crystal	space group	system	functional	remark	result
tetragonal barium titanate	P4mm	Mo substitutional on Ba	DD-RSH-CAM	the perfect host is probably unstable at 0 K	emission width at 300 K (electron capture at charge +4) 0.79 eV
beta-silicon nitride	P63/m	Re substitutional on Si	HSE06	-	emission width at 300 K (hole capture at charge -1) 0.60 eV
monoclinic boron carbide	Cm	H substitutional on C, substitutional site 2a, coordination number 4 with B ligands, mean bond length at the site 1.56 Å	DD-RSH-CAM	this method missed its lab check on levels	emission width at 300 K (electron capture at charge 0) 0.55 eV
wurtzite GaN	P63mc	Rh on Ga's site	DD-RSH-CAM	-	emission width at 300 K (electron capture at charge +1) 0.57 eV
α-quartz SiO2	P3221	Pt on Si's site	HSE06	-	emission width at 300 K (electron capture at charge 0) 0.79 eV
rutile tin dioxide	P42/mnm	Cu substitutional on Sn	HSE06	this method missed its lab check on levels	emission width at 300 K (electron capture at charge 0) 0.60 eV
cubic Sc2O3	Ia-3	F on O's site	DD-RSH-CAM	a charge may not be stable; this method missed its lab check on levels	emission width at 300 K (hole capture at charge 0) 0.74 eV
monoclinic ordered In0.125Al0.875N	Cm	Y substitutional on Al, alloy with ordered site occupancy, 2a crystallographic site with 4 adjacent nitrogen atoms, 1.91 Å away on average	DD-RSH-CAM	-	emission width at 300 K (electron capture at charge +1) 0.54 eV
4H-silicon carbide	-	Pd substitutional on Si, site 2b, first coordination shell 4 × C, average site–C distance 1.89 Å	HSE06	-	emission width at 300 K (electron capture at charge 0) 0.38 eV
rhombohedral lithium niobate	R3c	Cl substitutional on O	HSE06	this method missed its lab check on levels	emission width at 300 K (hole capture at charge 0) 0.71 eV
monoclinic ordered Ga0.125Al0.875N	Cm	Zn substitutional on Ga, chemically ordered alloy	DD-RSH-CAM	a lower state may be missing; this method missed its lab check on levels	emission width at 300 K (electron capture at charge 0) 0.61 eV
CuAu-I Ga0.5Al0.5As	-	Ti substitutional on Al, chemically ordered alloy	HSE06	this method missed its lab check on levels	emission width at 300 K (electron capture at charge +1) 0.20 eV